First-principles data

MoH5C9O3F3 (space group P1, triclinic) / r2SCAN+rVV10 / minimum hydrogen–carbon bond distance d_min 1.08 Å / minimum carbon–oxygen bond distance d_min 1.15 Å / minimum carbon–fluorine bond distance d_min 1.36 Å / minimum molybdenum–carbon bond distance d_min 1.98 Å